We ran DFT-PBEsol on tetragonal InAu2Al (P4/mmm, No. 123) (remark: doubtful: the cell is unstable against strain in DFT) and found that its C11 is 92.70 GPa, its C12 is 99.05 GPa, its C13 is 82.73 GPa, its C33 is 92.53 GPa and its C44 is -25.65 GPa.
When trigonal LaSc2LuO6 (P3m1, No. 156) is calculated with DFT-PBEsol (remark: doubtful: the cell is unstable against strain in DFT), the C11 is 221.3 GPa, the C12 is 165.3 GPa, the C13 is 101.9 GPa, the C33 is 164.3 GPa and the C44 is 77.39 GPa.
We ran MACE-MPA-0 (machine-learned potential) on trigonal BePb2SSe2 (P-3m1, No. 164) and found that its C11 is 19.52 GPa, its C12 is 94.76 GPa, its C13 is 43.44 GPa, its C33 is 116.8 GPa and its C44 is 15.73 GPa.
When cubic PdNi (Pm-3m, No. 221) is calculated with DFT-HSE06 (remark: doubtful: the cell is unstable against strain in DFT), the C11 is 132.2 GPa, the C12 is 187.3 GPa and the C44 is 208.4 GPa.
When tetragonal RbLiCl2 (P4/nmm, No. 129) is calculated with PET-OMat-S (machine-learned potential) (remark: doubtful: the cell is unstable against strain in DFT), the C11 is 22.54 GPa, the C12 is 30.62 GPa, the C13 is 5.41 GPa, the C33 is 33.77 GPa and the C44 is 5.67 GPa.
When rhombohedral GdLiO2 (R-3m, No. 166) is calculated with SevenNet-0 (machine-learned potential), the C11 is 159.3 GPa, the C12 is 59.07 GPa, the C13 is 43.73 GPa, the C33 is 189.4 GPa and the C44 is -2.29 GPa.
We ran EAM (force field) on tetragonal WCo2Ni (I4/mmm, No. 139) (remark: doubtful: it relaxed to a cell whose proportions differ from the given one's by over 8%) and found that its C11 is 171.2 GPa, its C12 is 285.9 GPa, its C13 is 178.0 GPa, its C33 is 264.6 GPa and its C44 is 95.38 GPa.
When rhombohedral LaInS2 (R-3m, No. 166) is calculated with DFT-PBEsol, the C11 is 47.57 GPa, the C12 is 16.77 GPa, the C13 is 20.81 GPa, the C33 is 102.2 GPa and the C44 is -1.75 GPa.
We ran DFT-PBEsol on trigonal SrAg2Te2 (P-3m1, No. 164) (remark: doubtful: the cell is unstable against strain in DFT) and found that its C11 is 69.92 GPa, its C12 is 39.49 GPa, its C13 is 34.61 GPa, its C33 is 68.33 GPa and its C44 is -17.40 GPa.
When tetragonal ZrTiW2Si2 (P4mm, No. 99) is calculated with PET-MAD-S 1.6 (machine-learned potential) (remark: doubtful: the cell is unstable against strain in DFT), the C11 is 207.3 GPa, the C12 is 277.2 GPa, the C13 is 77.74 GPa, the C33 is 391.5 GPa and the C44 is 83.96 GPa.
We ran PET-OMAD-S (machine-learned potential) on rhombohedral Zr3C2 (R3m, No. 160) and found that its C11 is 270.7 GPa, its C12 is 77.21 GPa, its C13 is 61.99 GPa, its C33 is 210.7 GPa and its C44 is -7.59 GPa.
When rhombohedral La4Hg3Ga (R-3m, No. 166) is calculated with PET-OMAD-S (machine-learned potential), the C11 is 79.34 GPa, the C12 is 50.53 GPa, the C13 is 40.78 GPa, the C33 is 90.02 GPa and the C44 is 5.33 GPa.